## α-Al2O3, Si incorporated on the Al sublattice, charge +1, C3 symmetry, atom: the defect's Si, with 6 O as neighbours
r²SCAN results
ω_E (stiffest axis, all other atoms clamped): 529 cm⁻¹
Einstein wavenumber along the intermediate principal axis (all other atoms fixed): 528 cm⁻¹
Einstein-oscillator wavenumber ν̃_E for one atom vibrating along its axis of smallest force constant in an otherwise rigid lattice: 505 cm⁻¹

## interstitial hydrogen in amorphous indium zinc oxide (In:Zn = 1:5), simulation cell of 150 atoms, sample ID 1
r²SCAN results
remark: a learned potential made the glass; not checked against measurements; the RPA puts such levels lower in energy
E_CBM − ε(+1/-1) for the lowest-energy site at each q (hydride only at q = -1): -1.17 eV

## bare monoclinic-phase ZrO2 (-111) substrate, C atom (bonded to H and 2 C; one of 3 alike) of intact adsorbed pyridine, adsorbate coverage of 0.75 per nm²
r2SCAN+rVV10 results
d_C-H: 1.08 Å
smallest bond length d(C–C): 1.38 Å
longest C–C bond length: 1.39 Å
z coordinate relative to the highest non-hydrogen atom of the slab without adsorbate: 3.1 Å

## a-InGaZnO4 (low density, 5.24 g/cc), O atom (neighbours Ga at 1.87 Å (which has 4 O), Zn at 1.88 Å (4 O), In at 2.07 Å (3 O); 3.45 Å from the defect) at an O vacancy holding one H (charge 0; as H on metal; the missing O was bonded to 2 Ga and 2 Zn; nearest metals Ga at 1.7 Å, Zn at 2.5 Å, Ga at 2.9 Å, In at 3.3 Å and Zn at 3.5 Å)
r²SCAN results
remark: not checked against measurements; a learned potential made the glass; this form is never the stable one in HSE06
A_iso(¹⁷O): -48.6 MHz
¹⁷O hyperfine coupling A_xx (smallest-magnitude principal value): -38.9 MHz
¹⁷O hyperfine tensor eigenvalue of second-largest magnitude: -39.2 MHz
principal ¹⁷O hyperfine coupling constant of largest magnitude: -67.6 MHz

## monoclinic Ga2O3, Ti incorporated on the Ga sublattice next to a Ga vacancy, charge 0, spin 1, on the Ga site with 4 O at a mean 1.84 Å and the Ga site with 4 O at a mean 1.84 Å, about C2h symmetry, nucleus: Ga with 4 O at 1.83 to 1.86 Å, 4.28 Å from the atom with the most spin, mean of 2 alike
HSE06 results
remark: the isotropic part lacks core polarization
Fermi contact term for ⁶⁹Ga: -2.01 MHz
dipolar hyperfine coupling T(⁶⁹Ga) (A∥ = A_iso + 2T): 0.15 MHz

## reaction 1/2 [CoCl2]2(g) + 6 SiHCl3(g) → CoSi(s) + 5 SiCl4(g) + 3 H2(g)
ωB97M-V with measured sublimation enthalpies and rev-vdW-DF2's formation energy of the solid results
remark: this method missed its lab check
enthalpy of reaction at 298 K: -3.00 eV

## Ru (P6_3/mmc, No. 194), freestanding (10-10) thin film (t = 0.94 nm), 8-atomic-layer slab, Ru-terminated on both sides with an unrelaxed first interlayer spacing of 0.78 Å
RPBE on rescaled r2SCAN geometries results
remark: functionals differ widely on its moments
largest local magnetic moment on any atom: 0.10 μB
algebraically smallest magnetic moment on any atom (largest moment defined as positive): -0.01 μB
signed sum of atomic magnetic moments in the 8-atom cell: 0.24 μB

## alpha-GaN, Sn incorporated on the Ga sublattice next to a Ga vacancy, M_tot = 2 μ_B at q = 0, M_tot = 1 μ_B at q = -1
r²SCAN results
remark: from an extrapolated curve; such barriers missed their lab check, and real ones can be far lower
hole capture barrier E_b (classical, CCD, initial charge state q = -1): 0.28 eV

## the reaction Si3H8* → SiH3SiH2* + SiH3* on Ni/Si-terminated NiSi(010) (axes b < a < c)
harmonic transition-state theory on optB88-vdW//rev-vdW-DF2 results
remark: the same calculation in rev-vdW-DF2 missed its lab check on barriers; an adsorbate has partly split; a pose with a barely broken bond is lower
log10 of the reverse rate constant in s⁻¹ at 300 °C, per site at unit coverages: 0.5

## dissociation of adsorbed CH3CH(CH2)CH3 into adsorbed CH3C(CH2)CH3 and H on the Al/Ir-terminated IrAl(110) surface
rev-vdW-DF2 results
remark: this method missed its lab check
forward activation barrier from the adsorbed reactant: 0.51 eV

## dimerized Si0.5Ge0.5(100) (2×1) precovered with one H per dimer atom and loaded with an additional 4.9 HF per nm², recoil ejection of F from the surface, fluorine at the very top of the slab, attached through 1 F–Si bond, recoiling perpendicularly outward, 0 K, 1.22 nm² cell
r2SCAN molecular dynamics results
remark: not checked against measurements; from the kinematics of one elastic head-on hit from behind, so not a sputtering threshold
minimum incident He ion energy to reach the recoil threshold: 13.4 eV
minimum incident Ne ion energy to reach the recoil threshold: 7.72 eV
minimum incident Ar ion energy to reach the recoil threshold: 8.83 eV
minimum incident Kr ion energy to reach the recoil threshold: 12.8 eV
minimum incident Xe ion energy to reach the recoil threshold: 17.5 eV
electron energy E_e required to produce the threshold recoil in a head-on elastic collision: 62.9 keV

## single Ru adatom on monolayer MoS2
rev-vdW-DF2 results
remark: the same calculation in r2SCAN+rVV10 missed its lab check on barriers
hopping barrier along the easiest diffusion direction: 0.946 eV